r²SCAN run on Sn7OsSi16O48 (P2, monoclinic) (remark: the magnetic order is undecided) finished: largest local moment = 0.96 μB, net magnetization = 0.03 T
r²SCAN run on HgZr4N3 (P63/mmc, hexagonal), (10-10)-oriented surface finished: specific surface energy = 1.71 J/m^2
r²SCAN run on nisbite (NiSb2), (201)-oriented surface, without spin polarization finished: specific surface energy = 0.81 J/m^2
r2SCAN+rVV10 run on ordered GeSe1.5S0.5 (I41/acd, tetragonal) finished: net magnetization = 0.00 Bohr magnetons per atom